r2SCAN meta-GGA gives NiAl (CsCl prototype), Σ3 (112)[1-10] symmetric tilt grain boundary, Ta on Ni site (lowest-energy site, one solute atom per 0.80 nm²) a shortest Ta-Al distance from the solute of 2.54 Å, a shortest Ta-Ni distance from the solute of 2.73 Å, a Bader charge of the Ta solute of -1.10 e and a Voronoi volume of the Ta solute of 13.5 Å³.